Simulation summary

[DFT (PBE)] BiSbSeTe₂, neutral Sb vacancy (VSb) in a sheet, 35-atom supercell: thickness d from the bottommost to the topmost atom = 7.167 Å, average nearest-neighbor outward relaxation at the defect site = 0.061 Å, maximum host-atom displacement = 0.107 Å
[DFT-LDA] Si₃H, neutral H vacancy (VH) in a sheet, 32-atom supercell: thickness d from the bottommost to the topmost atom = 10.04 Å, average nearest-neighbor outward relaxation at the defect site = 0.054 Å, maximum host-atom displacement = 0.054 Å
[DFT (PBEsol)] Sn₂ZnNi, slab cut parallel to the (101̄0) plane, ca. 7 Å thick, outermost tin exchanged for indium (remark: doubtful): thickness d from the bottommost to the topmost atom = 5.445 Å
[DFT (PBE)] WTaSe₄, neutral W vacancy (VW) in a sheet, 36-atom supercell: thickness d from the bottommost to the topmost atom = 3.687 Å, average nearest-neighbor outward relaxation at the defect site = 0.011 Å, maximum host-atom displacement = 0.243 Å
[DFT (PBEsol)] GST124 (GeSb₂Te₄), neutral Te on the Ge site (TeGe) in a sheet, 28-atom supercell: thickness d from the bottommost to the topmost atom = 11.34 Å, average nearest-neighbor outward relaxation at the defect site = 0.451 Å, maximum host-atom displacement = 0.971 Å
[DFT (PBE)] molybdenum ditelluride (MoTe₂), Sb incorporated on the Te sublattice (SbTe) in a sheet, 12.5% Sb doping: thickness d from the bottommost to the topmost atom = 3.836 Å, ⟨d⟩ from the doped site to its 3 NNs = 2.796 Å, relative change in area per atom = -1.799 %
[DFT (PBE)] bismuth telluroiodide (BiTeI), Si incorporated on the Bi sublattice (SiBi) in a sheet, doped with 14.3% silicon, biaxially strained in-plane by +0.75%: thickness d from the bottommost to the topmost atom = 3.705 Å, ⟨d⟩ from the doped site to its 6 NNs = 2.950 Å, relative change in area per atom = 0.000 %
[DFT (PBE)] hafnium oxide (HfO₂), neutral O vacancy (VO) in a sheet, 36-atom supercell: thickness d from the bottommost to the topmost atom = 1.986 Å, average nearest-neighbor outward relaxation at the defect site = 0.029 Å, maximum host-atom displacement = 0.051 Å
[DFT (PBEsol)] Cr₂F₃Cl₃, Co incorporated on the Cr sublattice (CoCr) in a sheet, 12.5% Co doping: thickness d from the bottommost to the topmost atom = 2.393 Å, ⟨d⟩ from the doped site to its 3 NNs = 2.031 Å, relative change in area per atom = 0.281 %
[DFT (PBE)] SnZrS₄, Ga incorporated on the Sn sublattice (GaSn) in a sheet, 25% Ga doping: thickness d from the bottommost to the topmost atom = 3.340 Å, ⟨d⟩ from the doped site to its 6 NNs = 2.606 Å, relative change in area per atom = -1.302 %
[DFT (PBEsol)] Al2TeSe, neutral Te-on-Se antisite in a sheet, 36-atom cell: thickness d from the bottommost to the topmost atom = 5.256 Å, average nearest-neighbor outward relaxation at the defect site = 0.092 Å, maximum host-atom displacement = 0.109 Å
[DFT (PBEsol)] BiInPBr, S incorporated on the Br sublattice (SBr) in a sheet, doped with 25% sulfur, biaxially strained in-plane by +2%: thickness d from the bottommost to the topmost atom = 4.803 Å, ⟨d⟩ from the doped site to its 3 NNs = 2.589 Å, relative change in area per atom = 0.000 %
[r2SCAN meta-GGA] ordered W₀.₅Mo₀.₅S₁.₅Te₀.₅, Ta incorporated on the W sublattice (TaW) in a sheet, 16.7% Ta doping: thickness d from the bottommost to the topmost atom = 3.489 Å, ⟨d⟩ from the doped site to its 4 NNs = 2.437 Å, relative change in area per atom = 1.385 %
[DFT (PBEsol)] ordered GeS₀.₅Se₀.₅, neutral Se on the Ge site (SeGe) (next to 1 S and 2 Se) in a sheet, 32-atom supercell: thickness d from the bottommost to the topmost atom = 2.779 Å, average nearest-neighbor outward relaxation at the defect site = 0.026 Å, maximum host-atom displacement = 0.432 Å
[r2SCAN meta-GGA] tantalum disulfide (TaS₂), neutral S on the Ta site (STa) in a sheet, 36-atom supercell: thickness d from the bottommost to the topmost atom = 3.096 Å, average nearest-neighbor outward relaxation at the defect site = -0.144 Å, maximum host-atom displacement = 0.176 Å
[DFT (PBEsol)] WS2, V substituting for W in a sheet, 8.33% V: thickness d from the bottommost to the topmost atom = 3.129 Å, ⟨d⟩ from the doped site to its 6 NNs = 2.345 Å, relative change in area per atom = 0.154 %
[DFT (PBEsol)] Ti₃S₅Se, neutral S vacancy (VS) (site 2 of 5) in a sheet, 27-atom supercell: thickness d from the bottommost to the topmost atom = 3.122 Å, average nearest-neighbor outward relaxation at the defect site = 0.306 Å, maximum host-atom displacement = 0.318 Å
[DFT (PBE)] gallium oxide (Ga₂O₃), slab cut parallel to the (0001) plane, ca. 9 Å thick, outermost gallium exchanged for lutetium (remark: doubtful): thickness d from the bottommost to the topmost atom = 8.084 Å, substituent–host NN distance in the slab = 1.983 Å
[DFT (PBE)] ordered Sb₂S₁.₅Te₁.₅, neutral Te vacancy (VTe) (6-fold site) in a sheet, 20-atom supercell: thickness d from the bottommost to the topmost atom = 7.892 Å, average nearest-neighbor outward relaxation at the defect site = -0.119 Å, maximum host-atom displacement = 0.813 Å
[DFT (PBE)] silica (SiO₂), slab cut parallel to the (001) plane, ca. 9 Å thick, outermost oxygen exchanged for sulfur (remark: doubtful): thickness d from the bottommost to the topmost atom = 9.563 Å
[r2SCAN meta-GGA] ScSbSeTe₂, neutral Se on the Sb site (SeSb) in a sheet, 35-atom supercell: thickness d from the bottommost to the topmost atom = 7.148 Å, average nearest-neighbor outward relaxation at the defect site = 0.264 Å, maximum host-atom displacement = 0.265 Å
[r2SCAN meta-GGA] palladium disulfide (PdS₂), neutral S vacancy (VS) in a sheet, 24-atom supercell: thickness d from the bottommost to the topmost atom = 1.425 Å, average nearest-neighbor outward relaxation at the defect site = -0.217 Å, maximum host-atom displacement = 0.566 Å
[DFT (PBEsol)] MoSe2, neutral Se-on-Mo antisite in a sheet, 36-atom cell: thickness d from the bottommost to the topmost atom = 3.450 Å, average nearest-neighbor outward relaxation at the defect site = 0.124 Å, maximum host-atom displacement = 0.204 Å
[DFT (PBEsol)] Hf2Te3S3, neutral Te-on-S antisite (site 3 of 3) in a sheet, under +1% of biaxial strain in its plane, 32-atom cell: thickness d from the bottommost to the topmost atom = 6.398 Å, average nearest-neighbor outward relaxation at the defect site = 0.119 Å, maximum host-atom displacement = 0.273 Å
[r2SCAN meta-GGA] GeCrTe₃, neutral Te vacancy (VTe) in a sheet, 30-atom supercell: thickness d from the bottommost to the topmost atom = 3.557 Å, average nearest-neighbor outward relaxation at the defect site = -0.013 Å, maximum host-atom displacement = 0.557 Å
[r2SCAN meta-GGA] BiSbS₃, neutral Sb vacancy (VSb) in a sheet, 20-atom supercell: thickness d from the bottommost to the topmost atom = 6.543 Å, average nearest-neighbor outward relaxation at the defect site = 0.033 Å, maximum host-atom displacement = 0.564 Å
[DFT (PBE)] gallium(II) sulfide (GaS), neutral Ga vacancy (VGa) in a sheet, 36-atom supercell: thickness d from the bottommost to the topmost atom = 4.704 Å, average nearest-neighbor outward relaxation at the defect site = 0.117 Å, maximum host-atom displacement = 0.796 Å